rVV10 predicts that Bi3SbO4F4 [Cm, monoclinic] has a mean distance between the bismuth site and the 3 closest atoms of 2.326 Å.